compound; symmetry; case; method; remark; result
gas-phase ligand-exchange reaction AlCl3 + SiH2I2 → AlCl2I + SiH2ClI; -; -; CCSD(T)//ωB97X-D3(BJ); not checked against measurements; reaction enthalpy at 298 K -0.7 kJ/mol
In-Ga-Zn oxide (amorphous, 2:3:1 metal atomic ratio); -; "O atom (bonded to 2 In, 1 Ga and 1 Zn; 3.62 Å from the defect) at an O vacancy holding two H (charge 0; as two H on metals; the missing O was bonded to 2 In, 1 Ga and 1 Zn; nearest metals In at 1.8 Å, Ga at 2.1 Å, Zn at 2.4 Å, In at 2.4 Å and In at 3.4 Å)"; LAK on r2SCAN geometries; "such values missed their lab check; a learned potential made the glass"; quadrupole coupling C_Q of ¹⁷O 2.84 MHz
H-passivated Si(100)-2×1 with each dimer atom bonded to one H; -; reaction Si-H* + Ru(EtCp)(dmpd) → Si-Ru(EtCp)* + Hdmpd (Ru(EtCp)(dmpd) = (2,4-dimethylpentadienyl)(ethylcyclopentadienyl)ruthenium), supercell area 1.18 nm², p_gas = 10 Pa; transition-state theory on rev-vdW-DF2//r2SCAN+rVV10; "this method missed its lab check on sticking probabilities; crowded by its periodic images"; "Arrhenius activation energy of the reaction from the adsorbed state (250 °C) 1.49 eV; log10 of the rate constant of the reaction from the adsorbed state in s⁻¹ (250 °C) -1.0; log10 of the reverse rate constant in s⁻¹ (250 °C) 1.2; log10 of the reaction probability per collision (250 °C) -13.8"
cadmium(II) telluride; F-43m; under [100] uniaxial tensile stress; DFT (r2SCAN); -; "true tensile stress (at 1% tensile strain) 0.24 GPa; true tensile stress (at 2.5% tensile strain) 0.63 GPa; true tensile stress (at 5% tensile strain) 1.35 GPa; true tensile stress (at 7.5% tensile strain) 2.14 GPa; true tensile stress (at 10% tensile strain) 3.00 GPa; true tensile stress (at 12.5% tensile strain) 3.92 GPa"